Simulation summary

Crystal; Space group; System; Functional; Square root of the one-axis MSD of rubidium atoms at 298 K calculated with the r²SCAN functional [angstrom]
Rb₂Pd₃S₄; No. 69; element: Rb; r2SCAN, harmonic; 0.177